DFT results

MACE-MPA-0 (machine-learned potential) gives Co2NiAl3 [P4/mmm] a V/N of 11.7 A^3/atom.
DFT-PBEsol predicts that V2AgO6 [P-1] has a V/N of 13.4 A^3/atom.